[vdW-DF-cx] Br2O2Pb4S (#12): mean electron mass = 0.26 m_e
[PBEsol+U] Cl3CrF3La (#42) (remark: doubtful): mean electron mass = 1.22 m_e
[rev-vdW-DF2] Ga4SSe2Te (#6): mean electron mass = 0.14 m_e
[DFT (r2SCAN)] Br3Cl2Cs2In (#8): mean electron mass = 0.59 m_e
[hybrid DFT (HSE06)] Ca5MgSTe5 (#8) (remark: doubtful): mean electron mass = 0.36 m_e
[DFT (r2SCAN)] BeGe2MgP3Sb (#1): mean electron mass = 0.24 m_e
[DFT (LDA)] Al4As3P (#156): mean electron mass = 0.37 m_e
[r2SCAN+D3(BJ)] TeS2 (tellurium disulfide) (#5), isolated sheet, 1 ML: mean electron mass = 0.51 m_e
[PBEsol+D3] AlCl6In (#5): mean electron mass = 0.99 m_e
[DFT (LDA)] MgSeTe4Zn4 (#8): mean electron mass = 0.10 m_e
[DFT (r2SCAN)] GaN4ScY2 (#12): mean electron mass = 0.32 m_e
[r2SCAN+rVV10] MoS3SeW (#12), isolated sheet, 1 ML: mean electron mass = 0.41 m_e
[optB88-vdW] ZnSiSb2 (I-42d) (remark: doubtful): mean electron mass = 0.15 m_e
[r2SCAN-L] Se3TeZn4 (#121): mean electron mass = 0.12 m_e
[hybrid DFT (HSE06)] As4BeMgSn2 (#82) (remark: doubtful): mean electron mass = 0.10 m_e
[r2SCAN+rVV10] Co2NiRb2S4 (#69) (remark: doubtful): mean electron mass = 1.03 m_e